Computed values

Calculations on Mg2RhIn3 (space group R-3m) with PET-MAD-S 1.6 (machine-learned potential) yield a K_0 of 80 GPa.
With GGA-PBEsol, we obtain for CaIr3B (space group Pm-3m) a K_0 of 217 GPa.
With PET-OMat-S (machine-learned potential), we obtain for LiNbO3-type magnesium metasilicate a K_0 of 214 GPa. Experimentally, MgSiO3 (enstatite, orthorhombic pyroxene) has a bulk modulus of 107.8 GPa (298 K, adiabatic, isotropic average).
With PET-OMat-S (machine-learned potential), we obtain for BaYCu2Ge2 (space group P-3m1) a K_0 of 62 GPa.
With MACE-MPA-0 (machine-learned potential), we obtain for MgCd3S2Te2 (space group P3m1) a K_0 of 40 GPa.
Calculations on SrSn2Te3 (space group P-3m1) with GGA-PBEsol yield a K_0 of 42 GPa.
Calculations on Pt7Ga (space group Fm-3m) with PET-OMat-S (machine-learned potential) yield a K_0 of 225 GPa.
Calculations on Pb2CGe (space group P3m1) with GGA-PBEsol yield a K_0 of 56 GPa.
With PET-MAD-S 1.6 (machine-learned potential), we obtain for Li3YAs2 (space group P-3m1) a K_0 of 56 GPa.
Calculations on WMoRuNi (space group Pmmm) with GGA-PBEsol yield a K_0 of 297 GPa.
Calculations on Hg3S2Se (space group Imm2) with PET-MAD-S 1.6 (machine-learned potential) yield a K_0 of 51 GPa.
With SevenNet-0 (machine-learned potential), we obtain for CaCdF4 (space group I41/amd) a K_0 of 84 GPa.
Calculations on CsCdAs (space group P4/nmm) with GGA-PBEsol yield a K_0 of 21 GPa.
With GGA-PBEsol, we obtain for TiNbTaN3 (space group Cm) a K_0 of 322 GPa.
Calculations on Sc3AuIn2 (space group P4/mmm) with HSE06 (remark: doubtful: it relaxed to a cell whose proportions differ from the given one's by over 8%) yield a K_0 of 81 GPa.
With GGA-PBEsol, we obtain for Y3CoAl3Sn2 (space group P-62m) a K_0 of 86 GPa.